First-principles data

Crystal	System	Method	Remark	Result
reaction N2H4* → 2 NH2* on Rh(111) precovered with 1.9 (MeCp) per nm²	surface cell area 1.57 nm²	r2SCAN+rVV10//rev-vdW-DF2	the same calculation in rev-vdW-DF2 missed its lab check on clean surfaces' barriers; the slab's lower magnetic state isn't used	reaction barrier measured from the adsorbed reactant 0.45 eV; activation energy of the reverse reaction from the separately adsorbed products 1.94 eV
CN* dissociation to C* and N* on the Ir(111) surface in the presence of preadsorbed nitrogen (5.8 atoms/nm²)	surface cell area 1.03 nm²	rev-vdW-DF2	this method missed its lab check on clean surfaces' barriers; the barrier may be too high, as the path starts above the reactants' lowest state	reaction barrier measured from the adsorbed reactant 2.72 eV; activation energy of the reverse reaction from the separately adsorbed products 1.56 eV; change in transition-state energy from the clean surface, with both energies relative to the gas 1.53 eV
reaction SiH2Cl2* → SiH2Cl* + Cl* on Si-terminated C54-TiSi2(111) precovered with 3.9 (Cp) per nm²	surface cell area 1.82 nm²	r2SCAN+rVV10//rev-vdW-DF2	the same calculation in rev-vdW-DF2 missed its lab check on clean surfaces' barriers; the layer has a lower arrangement that the search missed; the barrier may be too high, as the path starts above the reactants' lowest state; only an estimate, as no saddle converged; further bonds break past the saddle	reaction barrier measured from the adsorbed reactant 1.26 eV; transition-state energy referenced to the vapour-phase reactant 0.89 eV
dissociation of adsorbed AlH(CH3)2 into adsorbed AlH(CH3) and CH3 on the Al/Co-terminated CoAl(110) surface bearing 6.6 CO per nm²	surface cell area 0.91 nm²	rev-vdW-DF2	this method missed its lab check on clean surfaces' barriers; the layer rearranges into a higher form than its reference, and a lower one may exist	reaction barrier measured from the adsorbed reactant 0.76 eV; activation energy of the reverse reaction from the separately adsorbed products 1.10 eV; transition-state energy referenced to the vapour-phase reactant -1.22 eV
CH3O* → CH3* + O* on Co/Si-terminated CoSi2(110)	-	r2SCAN+rVV10//rev-vdW-DF2	the same calculation in rev-vdW-DF2 missed its lab check	reaction barrier measured from the adsorbed reactant 1.23 eV
bond scission of adsorbed PtI2 that gives PtI* and I* on platinum (111)	-	r2SCAN+rVV10//rev-vdW-DF2	the same calculation in rev-vdW-DF2 missed its lab check	reaction barrier measured from the adsorbed reactant 0.25 eV
reaction AlH2(iPr-amd)* → AlH2* + iPr-amd* on Al/Cu-terminated θ-CuAl2(101)	iPr-amd: N,N'-diisopropylacetamidinate	rev-vdW-DF2	this method missed its lab check	reaction barrier measured from the adsorbed reactant 0.98 eV; transition-state energy referenced to the vapour-phase reactant -0.39 eV
the reaction Si2Cl6* → SiCl2SiCl3* + Cl* on Si-terminated TaSi2(10-12) precovered with 6.5 Br per nm²	1.53 nm² cell	optB88-vdW//rev-vdW-DF2	the same calculation in rev-vdW-DF2 missed its lab check on clean surfaces' barriers; the barrier may be too high, as the path starts above the reactants' lowest state; the layer rearranges into a higher form than its reference, and a lower one may exist; DFT didn't follow the whole path	reaction barrier measured from the adsorbed reactant 2.26 eV; transition-state energy referenced to the vapour-phase reactant 1.62 eV; change in transition-state energy from the clean surface, with both energies relative to the gas 1.92 eV
reaction MoO2(acac)2* → MoO2(CH3C(O)CC(CH3)O)(acac)* + H* on Mo(110) precovered with 3.4 C2H5 per nm²	1.75 nm² cell, acac: acetylacetonate	rev-vdW-DF2	this method missed its lab check on clean surfaces' barriers	reaction barrier measured from the adsorbed reactant 0.69 eV; transition-state energy referenced to the vapour-phase reactant -4.35 eV; change in transition-state energy from the clean surface, with both energies relative to the gas 1.06 eV
the reaction Hf(N(CH3)2)2(Cp)* → Hf(N(CH3)2)2* + (Cp)* on Si-terminated HfSi(210) (axes b < c < a)	-	RPBE//rev-vdW-DF2	DFT didn't follow the whole path	reaction barrier measured from the adsorbed reactant 1.26 eV
reaction Si2Cl6* → 2 SiCl3* on Ni-terminated δ-Ni2Si(100) (axes b < a < c) precovered with 3.8 Cl per nm²	surface cell area 1.05 nm²	rev-vdW-DF2	this method missed its lab check on clean surfaces' barriers; the layer rearranges into a higher form than its reference, and a lower one may exist; the barrier may be too high, as the path starts above the reactants' lowest state; the surface itself rearranges; only an estimate, as no saddle converged	reaction barrier measured from the adsorbed reactant 0.50 eV
splitting of surface-bound SiF3I into surface-bound SiF2I and one fluorine adatom on the nickel/silicon-terminated (010) face of NiSi (b the shortest axis, c the longest)	-	RPBE//rev-vdW-DF2	the path may rise further; only an estimate, as no saddle converged; the reactant is unbound in this method, so this means little	reaction barrier measured from the adsorbed reactant 0.47 eV